{"formula": "nickel selenate (NiSeO4)", "sg": "Cmcm", "case": "(112) slab, terminated by O over O, from the bulk band edges", "xc": "hybrid DFT (HSE06)", "E_vac − E_CBM [eV]": 4.80}
{"formula": "Mo6Co7 intermetallic", "sg": "R-3m", "case": "(10-11) slab, terminated by Mo over Co", "xc": "DFT (r2SCAN)", "tensile surface stress τ averaged over in-plane directions [N/m]": 1.8}
{"formula": "ZnInAlO4", "sg": "Cmcm", "case": "Zn vacancy", "xc": "r2SCAN with HSE06 band edges", "number of unpaired electrons (q = 0)": 2, "number of unpaired electrons (q = -1)": 1, "number of unpaired electrons (q = -2)": 0.00}
{"formula": "C4H5LiO2", "sg": "C2/c", "case": "(100) slab, terminated by H over HC", "xc": "r2SCAN+rVV10", "E_surf [J/m2]": 0.09}
{"formula": "C9H5N3", "sg": "P21/c", "xc": "r2SCAN+rVV10 with HSE06 band edges", "p-type doping limit above the VBM [eV]": 1.72, "E_C − E_F at the n-type dopability limit [eV]": 0.58}
{"formula": "SrS3", "sg": "Aea2", "case": "P on S's site, site 4a at 0 0 0.46, in the growth that favours it most", "xc": "r2SCAN+rVV10 with HSE06 band edges", "defect formation energy E^f for a mid-gap Fermi level [eV]": 1.81}
{"formula": "SrCu2Sb2 (strontium copper antimonide)", "sg": "P4/nmm", "case": "Cu_Sb–Sb_Cu double antisite, charge: 0", "xc": "DFT (r2SCAN)", "formation energy of a pair of neighbouring anti-site defects [eV]": 1.68}
{"formula": "titanite-type CaGe2O5", "sg": "C2/c", "case": "Ge antisite on the Ca site, in the growth that favours it most", "xc": "r2SCAN with HSE06 band edges", "remark": "further charges may be stable", "defect formation energy E^f for a mid-gap Fermi level [eV]": 1.18}